Relaxed structures from a DFT study of Zn at the coincidence interface of Rh(111) with Al-terminated α-Al2O3(0001)

They can include metastable forms and reference structures, such as a clean host or a free molecule. Learned potentials proposed many of the starting structures, and made any amorphous part.

A periodic cell (Al32O48Rh83Zn), relaxed in r2SCAN with the first 28 atoms held:
164
Lattice="8.0621 4.6547 0 -8.0621 4.6547 0 0 0 24.9" pbc="T T T"
O 1.308 0.843 20.363
O 2.65 3.04 20.363
O 0.077 3.103 20.363
O -2.723 3.17 20.363
O 5.339 3.17 20.363
O -3.954 5.43 20.363
O -1.381 5.367 20.363
O 4.108 5.43 20.363
O 6.681 5.367 20.363
O 1.308 5.498 20.363
O 2.65 7.694 20.363
O 0.077 7.758 20.363
Al -1.342 2.329 20.955
Al -5.374 4.656 20.955
Al 2.689 4.656 20.955
Al -1.342 6.983 20.955
Rh 0.012 1.549 23.277
Rh 2.687 1.564 23.277
Rh -4.019 3.876 23.277
Rh -1.344 3.892 23.277
Rh 1.336 3.872 23.277
Rh 4.043 3.876 23.277
Rh 6.718 3.892 23.277
Rh -2.695 6.2 23.277
Rh 0.012 6.203 23.277
Rh 2.687 6.219 23.277
Rh 5.367 6.2 23.277
Rh 1.336 8.527 23.277
Rh -1.341 0.788 0.539
Rh -5.372 3.115 0.541
Rh -2.677 3.094 0.538
Rh -0.011 3.097 0.541
Rh 2.69 3.115 0.541
Rh -6.708 5.421 0.542
Rh -4.042 5.425 0.541
Rh -1.342 5.442 0.541
Rh 1.355 5.421 0.541
Rh 4.02 5.425 0.538
Rh -2.676 7.749 0.541
Rh -0.011 7.752 0.541
Rh -4.028 2.325 2.711
Rh -1.342 2.326 2.729
Rh 1.346 2.326 2.708
Rh -8.059 4.653 2.713
Rh -5.372 4.653 2.728
Rh -2.685 4.654 2.709
Rh 0.003 4.653 2.711
Rh 2.69 4.653 2.73
Rh 5.377 4.654 2.708
Rh -4.029 6.98 2.711
Rh -1.341 6.98 2.728
Rh 1.346 6.981 2.707
Rh -2.684 1.549 4.923
Rh 0.005 1.547 4.917
Rh -6.712 3.875 4.926
Rh -4.027 3.877 4.915
Rh -1.341 3.877 4.916
Rh 1.344 3.874 4.926
Rh 4.033 3.875 4.916
Rh -5.371 6.204 4.918
Rh -2.684 6.206 4.926
Rh 0.003 6.202 4.918
Rh 2.689 6.203 4.915
Rh -1.339 8.531 4.917
Rh -1.338 0.772 7.115
Rh -5.378 3.105 7.109
Rh -2.684 3.101 7.117
Rh 0.011 3.106 7.107
Rh 2.698 3.1 7.126
Rh -6.716 5.431 7.124
Rh -4.03 5.423 7.125
Rh -1.336 5.423 7.125
Rh 1.351 5.43 7.126
Rh 4.032 5.427 7.117
Rh -2.685 7.744 7.107
Rh -0.002 7.754 7.124
Rh -1.342 2.321 9.275
Rh 1.345 2.326 9.288
Rh -5.374 4.649 9.301
Rh -2.681 4.646 9.292
Rh 0.007 4.645 9.324
Rh 2.696 4.651 9.305
Rh 5.38 4.654 9.266
Rh -4.021 6.977 9.325
Rh -1.344 6.979 9.302
Rh 1.348 6.982 9.288
Rh 4.032 6.98 9.298
Rh 0.002 9.307 9.326
Zn 5.432 6.167 11.437
Rh 0.003 1.611 11.465
Rh -1.408 3.834 11.479
Rh 1.414 3.831 11.483
Rh -4.011 3.921 11.489
Rh 4.038 3.952 11.48
Rh -5.438 6.161 11.493
Rh -2.616 6.16 11.482
Rh 2.654 6.165 11.487
Rh 0.008 6.279 11.493
Rh -1.4 8.499 11.466
Rh 1.42 8.484 11.485
Al -0.004 0.002 13.415
Al 4.032 2.328 13.427
Al -0.004 4.651 13.427
Al 4.024 6.983 13.471
O 2.567 1.523 13.812
O 0.026 1.668 13.814
O -1.467 3.846 13.814
O 1.426 3.789 13.813
O 6.597 3.854 13.81
O -3.999 4.003 13.818
O 4.06 3.997 13.811
O -2.602 6.119 13.815
O 2.559 6.172 13.817
O 0.029 6.322 13.814
O 1.425 8.447 13.815
O 5.438 6.124 13.862
Al -1.352 2.325 14.797
Al -5.379 4.658 14.793
Al 2.683 4.65 14.794
Al -1.347 6.989 14.79
Al 1.337 2.326 15.049
Al -2.687 4.657 15.056
Al 5.372 4.665 15.053
Al 1.338 6.981 15.052
O -1.337 0.875 15.99
O -2.606 3.058 15.992
O -0.089 3.062 15.978
O -5.368 3.199 15.975
O 2.69 3.198 15.977
O -6.638 5.377 15.979
O -4.121 5.389 15.979
O 1.42 5.376 15.978
O 3.934 5.384 15.988
O -1.338 5.532 15.978
O -2.609 7.708 15.976
O -0.089 7.716 15.978
Al -0.001 0.002 16.918
Al -4.032 2.329 16.92
Al 4.03 2.33 16.916
Al -0.001 4.655 16.917
Al -1.344 2.328 17.397
Al -5.374 4.658 17.396
Al 2.688 4.657 17.396
Al -1.344 6.983 17.395
O 0.021 1.446 18.188
O 2.77 1.624 18.187
O -4.013 3.774 18.188
O 4.05 3.773 18.187
O 1.242 3.917 18.186
O 6.802 3.949 18.188
O -1.26 3.95 18.188
O 0.019 6.101 18.186
O -2.79 6.244 18.185
O 5.271 6.244 18.189
O 2.769 6.279 18.188
O 1.242 8.571 18.185
Al 1.345 2.329 19.243
Al -2.686 4.656 19.243
Al 5.376 4.655 19.243
Al 1.344 6.984 19.243
Al 0.001 0.002 19.495
Al -4.03 2.328 19.496
Al 4.032 2.328 19.494
Al 0.001 4.656 19.495

A periodic cell (Al32O48Rh83Zn), relaxed in r2SCAN with the first 28 atoms held:
164
Lattice="8.0621 4.6547 0 -8.0621 4.6547 0 0 0 24.9" pbc="T T T"
O 1.308 0.843 20.363
O 2.65 3.04 20.363
O 0.077 3.103 20.363
O -2.723 3.17 20.363
O 5.339 3.17 20.363
O -3.954 5.43 20.363
O -1.381 5.367 20.363
O 4.108 5.43 20.363
O 6.681 5.367 20.363
O 1.308 5.498 20.363
O 2.65 7.694 20.363
O 0.077 7.758 20.363
Al -1.342 2.329 20.955
Al -5.374 4.656 20.955
Al 2.689 4.656 20.955
Al -1.342 6.983 20.955
Rh 0.012 1.549 23.277
Rh 2.687 1.564 23.277
Rh -4.019 3.876 23.277
Rh -1.344 3.892 23.277
Rh 1.336 3.872 23.277
Rh 4.043 3.876 23.277
Rh 6.718 3.892 23.277
Rh -2.695 6.2 23.277
Rh 0.012 6.203 23.277
Rh 2.687 6.219 23.277
Rh 5.367 6.2 23.277
Rh 1.336 8.527 23.277
Rh -1.344 0.788 0.542
Rh -5.375 3.116 0.54
Rh -2.677 3.096 0.54
Rh -0.01 3.098 0.542
Rh 2.687 3.115 0.542
Rh -6.708 5.424 0.542
Rh -4.041 5.425 0.541
Rh -1.344 5.443 0.541
Rh 1.353 5.424 0.542
Rh 4.02 5.425 0.54
Rh -2.677 7.752 0.541
Rh -0.011 7.752 0.54
Rh -0.001 0 2.709
Rh -4.031 2.327 2.709
Rh -1.345 2.326 2.727
Rh 1.344 2.328 2.713
Rh -5.372 4.655 2.727
Rh -2.683 4.652 2.716
Rh 0.001 4.656 2.709
Rh 2.687 4.657 2.727
Rh 5.37 4.652 2.716
Rh -4.03 6.981 2.709
Rh -1.343 6.982 2.728
Rh 1.344 6.988 2.716
Rh -2.683 1.556 4.921
Rh 0.002 1.553 4.923
Rh 2.685 1.552 4.922
Rh -4.036 3.88 4.921
Rh -1.348 3.881 4.914
Rh 1.345 3.877 4.923
Rh 4.035 3.881 4.914
Rh -2.691 6.211 4.92
Rh -0.002 6.201 4.92
Rh 2.688 6.201 4.92
Rh -1.338 8.534 4.92
Rh 1.343 8.53 4.915
Rh -1.337 0.779 7.13
Rh -2.689 3.106 7.122
Rh -0.004 3.105 7.115
Rh 2.691 3.106 7.115
Rh 5.377 3.106 7.124
Rh -6.718 5.427 7.116
Rh -4.037 5.435 7.13
Rh -1.346 5.432 7.123
Rh 1.343 5.424 7.131
Rh 4.034 5.432 7.122
Rh 0 7.755 7.123
Rh 2.687 7.755 7.122
Rh 0.005 0.008 9.322
Rh -4.031 2.328 9.321
Rh -1.334 2.33 9.299
Zn 1.344 2.328 9.284
Rh 4.022 2.328 9.321
Rh 0.004 4.647 9.321
Rh 2.684 4.646 9.299
Rh -5.381 4.662 9.299
Rh -2.686 4.654 9.289
Rh 5.373 4.654 9.289
Rh -1.344 6.982 9.302
Rh 1.343 6.983 9.289
Rh -0.003 1.616 11.459
Rh -6.641 3.847 11.479
Rh -1.411 3.826 11.479
Rh 1.4 3.848 11.458
Rh 6.632 3.834 11.485
Rh -4.024 3.964 11.479
Rh 4.018 3.962 11.479
Rh -5.431 6.172 11.458
Rh -2.607 6.154 11.484
Rh 2.608 6.171 11.478
Rh 5.444 6.156 11.479
Rh 0.003 6.302 11.485
Al 0 0.013 13.419
Al -4.03 2.328 13.42
Al 4.021 2.321 13.419
Al 0.012 4.65 13.419
O 2.564 1.527 13.831
O 0.041 1.672 13.831
O 1.428 3.784 13.832
O -1.457 3.852 13.812
O 6.604 3.852 13.809
O -3.999 3.997 13.812
O 4.065 3.992 13.812
O -2.605 6.121 13.809
O 5.461 6.12 13.813
O 2.57 6.176 13.812
O 0.034 6.321 13.809
O 1.425 8.449 13.812
Al -1.341 2.329 14.792
Al -5.376 4.657 14.792
Al 2.688 4.653 14.792
Al -1.343 6.983 14.787
Al -2.687 4.656 15.048
Al 5.376 4.655 15.048
Al 1.344 6.983 15.048
Al 1.345 2.328 15.059
O -1.339 0.873 15.979
O -2.606 3.051 15.976
O -0.089 3.06 15.988
O -5.368 3.2 15.976
O 2.695 3.204 15.988
O -6.634 5.375 15.988
O -4.116 5.387 15.979
O 1.426 5.379 15.979
O 3.946 5.388 15.976
O -1.337 5.529 15.976
O -2.604 7.705 15.976
O -0.087 7.715 15.975
Al 0 0 16.915
Al -4.03 2.328 16.913
Al 4.033 2.328 16.915
Al 0.001 4.657 16.915
Al -1.341 2.329 17.394
Al -5.375 4.656 17.395
Al 2.689 4.654 17.395
Al -1.343 6.983 17.392
O 0.02 1.445 18.188
O 2.772 1.623 18.188
O -4.011 3.773 18.185
O 4.053 3.773 18.187
O 1.242 3.917 18.188
O 6.802 3.949 18.185
O -1.261 3.951 18.187
O 0.02 6.101 18.185
O -2.788 6.244 18.185
O 5.274 6.245 18.185
O 2.772 6.277 18.185
O 1.242 8.57 18.187
Al 1.345 2.329 19.242
Al -2.686 4.656 19.242
Al 5.376 4.656 19.242
Al 1.345 6.983 19.242
Al 0.001 0.001 19.493
Al -4.03 2.328 19.493
Al 4.032 2.329 19.494
Al 0.001 4.656 19.494

A periodic cell (Al32O48Rh83Zn), relaxed in r2SCAN with the first 28 atoms held:
164
Lattice="8.0621 4.6547 0 -8.0621 4.6547 0 0 0 24.9" pbc="T T T"
O 1.308 0.843 20.363
O 2.65 3.04 20.363
O 0.077 3.103 20.363
O -2.723 3.17 20.363
O 5.339 3.17 20.363
O -3.954 5.43 20.363
O -1.381 5.367 20.363
O 4.108 5.43 20.363
O 6.681 5.367 20.363
O 1.308 5.498 20.363
O 2.65 7.694 20.363
O 0.077 7.758 20.363
Al -1.342 2.329 20.955
Al -5.374 4.656 20.955
Al 2.689 4.656 20.955
Al -1.342 6.983 20.955
Rh 0.012 1.549 23.277
Rh 2.687 1.564 23.277
Rh -4.019 3.876 23.277
Rh -1.344 3.892 23.277
Rh 1.336 3.872 23.277
Rh 4.043 3.876 23.277
Rh 6.718 3.892 23.277
Rh -2.695 6.2 23.277
Rh 0.012 6.203 23.277
Rh 2.687 6.219 23.277
Rh 5.367 6.2 23.277
Rh 1.336 8.527 23.277
Rh -1.343 0.79 0.542
Rh -5.373 3.117 0.541
Rh -2.677 3.095 0.542
Rh -0.013 3.098 0.541
Rh 2.688 3.117 0.541
Rh -6.707 5.422 0.542
Rh -4.043 5.425 0.54
Rh -1.343 5.445 0.542
Rh 1.354 5.422 0.54
Rh 4.018 5.425 0.542
Rh -2.677 7.75 0.541
Rh -0.013 7.753 0.54
Rh 0.002 0 2.709
Rh -1.343 2.328 2.733
Rh 1.345 2.326 2.706
Rh 4.031 2.328 2.71
Rh -5.37 4.653 2.737
Rh -2.687 4.657 2.706
Rh -0.001 4.656 2.709
Rh 2.683 4.652 2.737
Rh 5.373 4.655 2.707
Rh -1.344 6.987 2.737
Rh 1.343 6.982 2.706
Rh 4.03 6.981 2.709
Rh -2.686 1.552 4.923
Rh -0.001 1.553 4.922
Rh 2.683 1.556 4.921
Rh -4.034 3.88 4.916
Rh -1.345 3.878 4.922
Rh 1.346 3.881 4.917
Rh 4.037 3.88 4.921
Rh -2.689 6.201 4.922
Rh 0.003 6.201 4.92
Rh 2.69 6.212 4.92
Rh -1.344 8.53 4.916
Rh 1.337 8.535 4.92
Rh 1.339 0.777 7.131
Rh -5.376 3.107 7.123
Rh -2.688 3.104 7.116
Rh 0.002 3.105 7.115
Rh 2.691 3.108 7.123
Rh -4.036 5.432 7.123
Rh -1.342 5.425 7.131
Rh 1.349 5.43 7.124
Rh 4.034 5.434 7.131
Rh 6.718 5.429 7.116
Rh -2.685 7.753 7.123
Rh -0.003 7.754 7.123
Rh -0.005 0.008 9.322
Rh -4.021 2.328 9.323
Zn -1.343 2.328 9.291
Rh 1.334 2.328 9.287
Rh 4.031 2.328 9.322
Rh -2.684 4.647 9.287
Rh -0.005 4.647 9.322
Rh -5.374 4.654 9.302
Rh 2.685 4.654 9.302
Rh 5.38 4.662 9.288
Rh -1.344 6.984 9.302
Rh 1.343 6.982 9.287
Rh 0.006 1.612 11.457
Rh -6.636 3.832 11.485
Rh 1.406 3.824 11.48
Rh -1.401 3.854 11.457
Rh 6.638 3.851 11.479
Rh -4.017 3.96 11.48
Rh 4.025 3.964 11.48
Rh -5.447 6.159 11.48
Rh -2.613 6.167 11.481
Rh 2.604 6.157 11.485
Rh 5.423 6.17 11.458
Rh -0.002 6.301 11.484
Al 0.002 0.014 13.42
Al 4.031 2.328 13.421
Al -0.012 4.65 13.42
Al 4.042 6.974 13.421
O 2.569 1.523 13.812
O 0.029 1.674 13.831
O -1.464 3.843 13.83
O 1.424 3.795 13.811
O 6.605 3.852 13.81
O -3.998 3.991 13.811
O 4.066 3.997 13.812
O -2.603 6.118 13.812
O 5.467 6.12 13.83
O 2.573 6.179 13.81
O 0.033 6.32 13.81
O 1.426 8.448 13.81
Al -1.343 2.328 14.804
Al -5.374 4.654 14.789
Al 2.687 4.655 14.789
Al -1.343 6.984 14.789
Al 1.344 6.983 15.046
Al 1.341 2.328 15.051
Al -2.685 4.652 15.051
Al 5.377 4.658 15.051
O -1.338 0.872 15.988
O -2.606 3.052 15.988
O -0.085 3.06 15.988
O -5.368 3.2 15.975
O 2.693 3.201 15.975
O -6.635 5.376 15.979
O -4.117 5.387 15.975
O 1.425 5.378 15.975
O 3.942 5.387 15.978
O -1.337 5.531 15.979
O -2.605 7.705 15.975
O -0.086 7.715 15.975
Al 0.001 0 16.916
Al -4.031 2.328 16.916
Al 4.032 2.328 16.913
Al 0.001 4.656 16.916
Al -1.343 2.328 17.4
Al -5.374 4.656 17.393
Al 2.689 4.656 17.393
Al -1.343 6.982 17.393
O 0.021 1.445 18.189
O 2.772 1.623 18.185
O -4.012 3.773 18.187
O 4.052 3.772 18.185
O 1.244 3.918 18.186
O 6.803 3.948 18.187
O -1.26 3.951 18.189
O 0.021 6.101 18.185
O -2.789 6.244 18.185
O 5.272 6.243 18.189
O 2.771 6.277 18.186
O 1.243 8.571 18.185
Al 1.345 2.329 19.242
Al -2.687 4.656 19.242
Al 5.376 4.655 19.242
Al 1.345 6.983 19.242
Al 0.001 0.001 19.494
Al -4.03 2.328 19.494
Al 4.032 2.328 19.493
Al 0.002 4.656 19.494

A periodic cell (Al32O48Rh83Zn), relaxed in r2SCAN with the first 28 atoms held:
164
Lattice="8.0621 4.6547 0 -8.0621 4.6547 0 0 0 24.9" pbc="T T T"
O 1.308 0.843 20.363
O 2.65 3.04 20.363
O 0.077 3.103 20.363
O -2.723 3.17 20.363
O 5.339 3.17 20.363
O -3.954 5.43 20.363
O -1.381 5.367 20.363
O 4.108 5.43 20.363
O 6.681 5.367 20.363
O 1.308 5.498 20.363
O 2.65 7.694 20.363
O 0.077 7.758 20.363
Al -1.342 2.329 20.955
Al -5.374 4.656 20.955
Al 2.689 4.656 20.955
Al -1.342 6.983 20.955
Rh 0.012 1.549 23.277
Rh 2.687 1.564 23.277
Rh -4.019 3.876 23.277
Rh -1.344 3.892 23.277
Rh 1.336 3.872 23.277
Rh 4.043 3.876 23.277
Rh 6.718 3.892 23.277
Rh -2.695 6.2 23.277
Rh 0.012 6.203 23.277
Rh 2.687 6.219 23.277
Rh 5.367 6.2 23.277
Rh 1.336 8.527 23.277
Rh -1.342 0.788 0.542
Rh -5.372 3.115 0.543
Rh -2.678 3.095 0.541
Rh -0.012 3.1 0.542
Rh 2.689 3.115 0.542
Rh -6.71 5.422 0.542
Rh -4.043 5.427 0.541
Rh -1.342 5.444 0.541
Rh 1.353 5.422 0.542
Rh 4.019 5.427 0.541
Rh -2.679 7.75 0.543
Rh -0.012 7.755 0.542
Rh 0 0.001 2.716
Rh -4.027 2.325 2.719
Rh -1.342 2.33 2.728
Rh 1.342 2.329 2.707
Rh 4.026 2.325 2.719
Rh -5.374 4.654 2.728
Rh -2.687 4.655 2.707
Rh 0 4.66 2.719
Rh 2.688 4.655 2.729
Rh 5.374 4.654 2.707
Rh -1.345 6.983 2.728
Rh 1.345 6.983 2.707
Rh -2.689 1.554 4.918
Rh 0 1.55 4.922
Rh 2.689 1.553 4.918
Rh -6.72 3.88 4.923
Rh -4.035 3.884 4.92
Rh -1.347 3.874 4.921
Rh 1.346 3.874 4.921
Rh 4.035 3.884 4.921
Rh 6.719 3.88 4.922
Rh -2.681 6.208 4.922
Rh 0 6.204 4.918
Rh 2.681 6.207 4.921
Rh -1.34 0.775 7.123
Rh 1.341 0.775 7.123
Rh -5.381 3.108 7.13
Rh -2.691 3.103 7.123
Rh -0.001 3.097 7.13
Rh 2.692 3.104 7.124
Rh 5.382 3.107 7.13
Rh -4.031 5.435 7.123
Rh -1.34 5.429 7.123
Rh 1.342 5.428 7.124
Rh 4.029 5.435 7.124
Rh -0.001 7.762 7.123
Rh -4.03 2.327 9.319
Rh -1.341 2.322 9.3
Rh 1.34 2.322 9.287
Rh 4.029 2.327 9.319
Rh -5.382 4.655 9.3
Rh -2.688 4.655 9.284
Rh 0 4.657 9.319
Rh 2.687 4.656 9.298
Rh 5.381 4.654 9.288
Rh -1.341 6.989 9.301
Rh 1.34 6.988 9.287
Zn 0 0.001 9.392
Rh 2.602 1.504 11.479
Rh 0 1.663 11.491
Rh -1.42 3.843 11.478
Rh 1.416 3.84 11.479
Rh 6.62 3.824 11.491
Rh -4.026 3.961 11.478
Rh 4.027 3.962 11.479
Rh -2.62 6.16 11.478
Rh 2.615 6.162 11.479
Rh 5.456 6.157 11.479
Rh -0.001 6.303 11.479
Rh 1.439 8.477 11.491
Al 0.001 0.001 13.409
Al -4.03 2.328 13.418
Al 4.031 2.327 13.418
Al 0 4.656 13.418
O 2.57 1.523 13.814
O 0.034 1.665 13.814
O 1.427 3.793 13.817
O -1.46 3.851 13.817
O 6.605 3.852 13.813
O -3.997 3.995 13.817
O 4.065 3.995 13.817
O -2.604 6.12 13.817
O 5.459 6.12 13.814
O 2.571 6.178 13.816
O 0.034 6.323 13.814
O 1.425 8.449 13.815
Al -1.343 2.328 14.792
Al -5.375 4.655 14.792
Al 2.688 4.655 14.792
Al -1.343 6.983 14.791
Al 1.344 2.328 15.051
Al -2.687 4.655 15.051
Al 5.375 4.656 15.05
Al 1.344 6.983 15.05
O -1.338 0.874 15.978
O -2.605 3.05 15.979
O -0.086 3.059 15.978
O -5.369 3.202 15.979
O 2.694 3.201 15.979
O -6.636 5.378 15.979
O -4.118 5.388 15.979
O 1.426 5.378 15.979
O 3.945 5.388 15.979
O -1.337 5.529 15.979
O -2.604 7.706 15.978
O -0.086 7.715 15.978
Al 0.001 0.001 16.915
Al -4.03 2.328 16.915
Al 4.032 2.328 16.915
Al 0.001 4.655 16.915
Al -1.343 2.328 17.395
Al -5.374 4.656 17.395
Al 2.688 4.656 17.395
Al -1.342 6.983 17.395
O 0.02 1.446 18.186
O 2.771 1.623 18.186
O -4.011 3.773 18.186
O 4.052 3.773 18.186
O 1.242 3.917 18.186
O -1.26 3.95 18.186
O 6.802 3.95 18.186
O 0.021 6.1 18.186
O -2.789 6.244 18.186
O 5.273 6.244 18.186
O 2.771 6.277 18.186
O 1.242 8.571 18.186
Al 1.345 2.329 19.243
Al -2.686 4.656 19.243
Al 5.376 4.656 19.243
Al 1.345 6.983 19.243
Al 0.001 0.001 19.494
Al -4.03 2.328 19.494
Al 4.032 2.328 19.494
Al 0.001 4.656 19.494

A slab (Al32O48Rh83Zn), relaxed in r2SCAN with the first 28 atoms held:
164
Lattice="8.0621 4.6547 0 -8.0621 4.6547 0 0 0 35.74" pbc="T T F"
O 1.308 0.843 13.251
O 2.65 3.039 13.251
O 0.077 3.103 13.251
O -2.723 3.17 13.251
O 5.34 3.17 13.251
O -3.954 5.43 13.251
O -1.381 5.367 13.251
O 4.108 5.43 13.251
O 6.681 5.367 13.251
O 1.308 5.497 13.251
O 2.65 7.694 13.251
O 0.077 7.757 13.251
Al -1.342 2.328 13.843
Al -5.373 4.655 13.843
Al 2.689 4.655 13.843
Al -1.342 6.983 13.843
Rh 0.012 1.548 16.164
Rh 2.687 1.564 16.164
Rh -4.019 3.876 16.164
Rh -1.344 3.891 16.164
Rh 1.336 3.872 16.164
Rh 4.043 3.876 16.164
Rh 6.718 3.891 16.164
Rh -2.695 6.199 16.164
Rh 0.012 6.203 16.164
Rh 2.687 6.219 16.164
Rh 5.367 6.199 16.164
Rh 1.336 8.527 16.164
Al 0.001 0.001 6.5
Al -4.03 2.328 6.5
Al 4.032 2.328 6.5
Al 0.001 4.655 6.5
O 2.576 1.531 6.708
O 0.039 1.661 6.708
O 1.419 3.793 6.708
O -1.455 3.859 6.708
O 6.607 3.859 6.708
O -3.991 3.988 6.708
O 4.07 3.988 6.708
O -2.611 6.12 6.708
O 5.451 6.12 6.708
O 2.576 6.186 6.708
O 0.04 6.315 6.708
O 1.419 8.447 6.708
Al -1.342 2.328 7.623
Al -5.373 4.655 7.623
Al 2.689 4.655 7.623
Al -1.342 6.983 7.623
Al 1.345 2.328 7.877
Al -2.686 4.655 7.877
Al 5.376 4.655 7.877
Al 1.345 6.983 7.877
O -1.342 0.876 8.885
O -2.6 3.054 8.885
O -0.085 3.055 8.885
O -5.373 3.203 8.885
O 2.689 3.203 8.885
O -6.631 5.381 8.885
O -4.116 5.382 8.885
O 1.431 5.381 8.885
O 3.946 5.382 8.885
O -1.342 5.531 8.885
O -2.6 7.708 8.885
O -0.085 7.709 8.885
Al 0.001 0.001 9.773
Al -4.03 2.328 9.773
Al 4.032 2.328 9.773
Al 0.001 4.655 9.773
Al -1.342 2.328 10.22
Al -5.373 4.655 10.22
Al 2.689 4.655 10.22
Al -1.342 6.983 10.22
O 0.011 1.448 11.09
O 2.774 1.613 11.09
O -4.02 3.776 11.09
O 4.042 3.776 11.091
O -1.257 3.94 11.09
O 1.25 3.923 11.09
O 6.805 3.94 11.091
O 0.011 6.103 11.09
O -2.781 6.251 11.09
O 2.774 6.268 11.091
O 5.281 6.251 11.09
O 1.25 8.578 11.091
Al 1.345 2.328 12.083
Al -2.686 4.655 12.083
Al 5.376 4.656 12.083
Al 1.345 6.983 12.083
Al 0.001 0.001 12.348
Al -4.03 2.328 12.347
Al 4.033 2.328 12.348
Al 0.001 4.655 12.347
Rh -1.343 0.789 18.323
Rh -5.374 3.116 18.325
Rh -2.677 3.095 18.323
Rh -0.013 3.097 18.325
Rh 2.688 3.116 18.325
Rh -6.708 5.422 18.326
Rh -4.043 5.425 18.325
Rh -1.343 5.443 18.326
Rh 1.354 5.422 18.325
Rh 4.019 5.425 18.322
Rh -2.677 7.75 18.325
Rh -0.012 7.753 18.325
Rh -1.346 2.326 20.513
Rh 1.342 2.327 20.495
Rh 4.03 2.327 20.495
Rh -5.375 4.654 20.513
Rh -2.689 4.656 20.497
Rh -0.001 4.654 20.496
Rh 2.685 4.653 20.515
Rh 5.374 4.656 20.496
Rh -1.345 6.982 20.512
Rh 1.343 6.981 20.495
Rh 4.031 6.981 20.496
Rh 0 9.308 20.498
Rh -0.001 1.55 22.703
Rh -2.688 1.551 22.712
Rh 2.687 1.552 22.703
Rh -6.716 3.877 22.712
Rh -4.03 3.879 22.704
Rh -1.346 3.879 22.703
Rh 1.339 3.876 22.712
Rh 4.029 3.879 22.704
Rh 6.719 3.88 22.704
Rh -2.688 6.21 22.712
Rh -0.001 6.206 22.703
Rh 2.687 6.205 22.704
Rh -1.344 0.776 24.913
Rh 1.341 0.781 24.91
Rh -5.382 3.107 24.898
Rh -2.688 3.103 24.913
Rh 0.005 3.106 24.897
Rh 2.693 3.103 24.912
Rh -4.036 5.425 24.911
Rh -1.341 5.426 24.91
Rh 1.346 5.435 24.912
Rh 4.03 5.43 24.913
Rh -2.688 7.75 24.898
Rh -0.007 7.757 24.911
Rh -0.004 0.002 27.089
Rh -1.358 2.319 27.097
Rh 1.338 2.331 27.081
Rh -5.379 4.65 27.087
Rh 0 4.648 27.081
Rh -2.688 4.651 27.088
Rh 2.689 4.656 27.095
Rh 5.373 4.669 27.092
Rh -4.026 6.982 27.082
Rh -1.35 6.981 27.087
Rh 1.346 6.986 27.082
Rh 4.042 6.974 27.092
Rh -0.003 1.546 29.238
Rh 2.685 1.55 29.242
Rh -4.031 3.884 29.236
Rh -1.35 3.88 29.238
Rh 1.336 3.875 29.237
Rh 4.022 3.88 29.238
Rh -2.69 6.211 29.238
Rh -0.002 6.205 29.242
Rh 2.684 6.199 29.238
Rh -1.339 8.531 29.236
Rh 1.346 8.529 29.238
Zn 5.37 6.204 29.384
